Simulation summary

Ga0.9Sc0.1O0.91N0.39/4H-SiC interface by r2SCAN with hybrid band edges (remark: a learned potential made the glass; this method failed a lab check: barrier for electrons) → conduction band discontinuity (Ga0.9Sc0.1O0.91N0.39 relative to 4H-SiC) -1.095 eV
Ga2O3/4H-SiC interface by r2SCAN with hybrid band edges (remark: a learned potential made the glass; this method failed a lab check: barrier for electrons) → conduction band discontinuity (Ga2O3 relative to 4H-SiC) -1.006 eV; vs lab value: the interface of SiC with Ga2O3 (amorphous): conduction band offset = 0.89 eV (SiC's edge is the higher, amorphous Ga2O3 with 6H-SiC, by PVD, XPS Kraut method)
ScGe (001) [Cmcm] contact on AlF3 (01-12) [R-3c] by r2SCAN+rVV10 with HSE06 band edges (remark: this method failed a lab check: a barrier's change between two metals on one substrate) → φ_Bn 2.18 eV, φ_Bp 8.56 eV
LaB6/Si (111) metal-semiconductor junction by r2SCAN with HSE06 band edges (remark: this method failed its lab check) → φ_Bn 0.46 eV, φ_Bp 0.66 eV
Rh (110)–ML MoSe2 interface by r2SCAN+rVV10 with HSE06 band edges (remark: this method failed a lab check: a barrier's change between two contacts, against spectra) → φ_Bn 0.863 eV, φ_Bp 0.942 eV
IrO2 (100) [P42/mnm] contact on ZnSb2O6 (100) [P42/mnm] by r2SCAN+rVV10 with HSE06 band edges (remark: this method failed a lab check: a barrier's change between two metals on one substrate) → φ_Bn 0.00 eV, φ_Bp 2.81 eV
NbRh3 (100) [Pm-3m] contact on ZnGa2O4 (100) [Fd-3m] by r2SCAN+rVV10 with HSE06 band edges (remark: this method failed a lab check: a barrier's change between two metals on one substrate) → φ_Bn 0.70 eV, φ_Bp 3.72 eV
P-3m1 Sb2Te(0001) on Fm-3m Rb2PbCl6(111) by r2SCAN+rVV10 with HSE06 band edges (remark: this method failed a lab check: a barrier's change between two metals on one substrate) → φ_Bn 0.18 eV, φ_Bp 2.09 eV
monolayer WSSe (Se side down) on VN(100) by r2SCAN+rVV10 with HSE06 band edges (remark: this method failed a lab check: a barrier's change between two contacts, against spectra) → φ_Bn 0.565 eV, φ_Bp 1.365 eV
Ru (11-20)–ML antimonene interface by r2SCAN+rVV10 with HSE06 band edges (remark: the sheet didn't stay whole; this method failed a lab check: a barrier's change between two contacts, against spectra) → φ_Bn 1.002 eV, φ_Bp 0.467 eV
Co2FeGa (111) [Fm-3m] contact on Sc2O2S (0001) [P63/mmc] by r2SCAN+rVV10 with HSE06 band edges (remark: this method failed a lab check: a barrier's change between two metals on one substrate) → φ_Bn 1.07 eV, φ_Bp 2.17 eV
Ti2Ga3 on H-terminated diamond(110) by r2SCAN with HSE06 band edges (remark: this method failed its lab check) → φ_Bn 4.87 eV, φ_Bp 0.42 eV
Nb2Se (001) [C2/m] contact on Na2HgO2 (001) [I4/mmm] by r2SCAN+rVV10 with HSE06 band edges (remark: this method failed a lab check: a barrier's change between two metals on one substrate) → φ_Bn 1.90 eV, φ_Bp 0.89 eV
Ge0.9Al0.1O1.95/4H-SiC interface by r2SCAN with hybrid band edges (remark: a learned potential made the glass; this method failed a lab check: barrier for electrons) → conduction band discontinuity (Ge0.9Al0.1O1.95 relative to 4H-SiC) 0.065 eV
YSi (010) [Cmcm] contact on SnS2 (0001) [P-3m1] by r2SCAN+rVV10 with HSE06 band edges (remark: this method failed a lab check: a barrier's change between two metals on one substrate) → φ_Bn 0.31 eV, φ_Bp 1.97 eV
Pt3Zn/6H-SiC (000-1) metal-semiconductor junction by r2SCAN with HSE06 band edges (remark: this method failed its lab check) → φ_Bn 0.83 eV, φ_Bp 2.08 eV
Y3Si5/In2AsP (001) metal-semiconductor junction by r2SCAN with HSE06 band edges (remark: this method failed a lab check: a barrier's change between two contacts on one III–V crystal; this method failed a lab check: a barrier's change between two nitrides or other such compounds on Si or Ge) → φ_Bn -0.20 eV, φ_Bp 0.96 eV
Fe(110) on YTaO4(010) (M′-fergusonite structure) by r2SCAN+rVV10 with HSE06 band edges → φ_Bn 1.19 eV
NbN/H-terminated diamond (100) metal-semiconductor junction by r2SCAN with HSE06 band edges (remark: this method failed its lab check) → φ_Bn 4.11 eV, φ_Bp 1.18 eV
RhSi/AlGaN2 (000-1) metal-semiconductor junction by r2SCAN with HSE06 band edges (remark: this method failed its lab check) → φ_Bn 1.54 eV, φ_Bp 2.65 eV
Mo/CdTe (001) metal-semiconductor junction by r2SCAN with HSE06 band edges (remark: this method failed a lab check: a barrier's change between two contacts on one III–V crystal; this method failed a lab check: a barrier's change between two nitrides or other such compounds on Si or Ge) → φ_Bn 0.55 eV, φ_Bp 0.69 eV; vs lab value: Mo on CdTe: Schottky barrier for holes = 0.51 eV (film, back contact of CdTe solar cell, highest value found, J-V-T)
ScAl3/AlN (10-10) metal-semiconductor junction by r2SCAN with HSE06 band edges (remark: this method failed its lab check) → φ_Bn 2.39 eV, φ_Bp 3.21 eV
Bi (0001) on an orthorhombic perovskite-structured SrSnO3 (001) substrate by r2SCAN+rVV10 with HSE06 band edges → φ_Bn 0.36 eV
Ni4B3/AlGaSb2 (001) metal-semiconductor junction by r2SCAN with HSE06 band edges (remark: this method failed its lab check) → φ_Bn 0.46 eV, φ_Bp 0.39 eV